Computed values

Compound  Symmetry  Case  Functional  Remark  Result
TiRuO4  Cmmm  (010) surface, 6.6 Å film  DFT (PBEsol)  doubtful  surface energy 0.7 J/m2
zinc-blende cadmium(II) selenide  F-43m  Se_i× defect, 32 atoms per supercell  DFT (PBEsol)  -  largest shift of a host atom 1.268 Å
monoclinic WGeSi  C2/m  As_Ge defect, 1 of 12 replaced  DFT (PBEsol)  -  density of states within about 0.4 eV of the Fermi level 0.211 states/eV per atom
InGa3Se2S2  P3m1  Pb substituting for In, 1 in 4  PBE+D3(BJ)  -  substitution energy 1.6 eV
Cu3AgO2  -  film with its surfaces parallel to the (0001) planes, thickness ≈ 12 Å, indices referred to the ordered cell, S substituted for the outermost O  DFT-LDA  -  electron affinity 4.4 eV
GaMo2C MAX phase  P63/mmc  V_Mo× defect, 32 atoms per supercell  DFT (PBEsol)  -  density of states within about 0.4 eV of the Fermi level 0.532 states/eV per atom
orthorhombic Ti2HfBa3O9  Cmm2  P_O defect (next to 2 Hf), 1 of 18 replaced  BLYP  doubtful: it includes the strain energy of another functional's geometry  substitution energy 7.5 eV
monoclinic MgCaH4  P21/m  -  SCAN  doubtful: it includes the strain energy of another functional's geometry  formation energy -0.5 eV/atom
monoclinic PdTiSi2  P21/m  (0 1 0) facet, slab thickness = 5.3 Å  DFT (PBE)  -  density of states within about 0.2 eV of the Fermi level 0.693 states/eV per atom
monoclinic Mo2W  C2/m  (0 1 0) facet, slab thickness = 6.6 Å  DFT (PBEsol)  -  work function 4.8 eV
monoclinic SnPb4MgS6  P2/m  (1 1 0) facet, slab thickness = 10.8 Å  SevenNet-l3i5 (machine-learned potential)  -  surface energy 0.3 J/m2
boron monophosphide  -  film with its surfaces parallel to the (110) planes, film thickness ~10 Å  HSE06@PBE  -  computed smallest direct gap 2.346 eV